LDA run on Zn3MgO4 (space group Pm-3m) finished: MgO–ZnO mixing energy (Fm-3m endmembers as reference) = -6.971 meV per atom